* PrAgAl3 (I4mm): HSE net magnetization 0.42 Bohr magnetons per atom
* Cs2NiBrCl5 (I4mm): PET-OMat-S (machine-learned potential) (remark: without LO-TO splitting) maximum zone-center phonon frequency (no LO-TO splitting) 334 cm^-1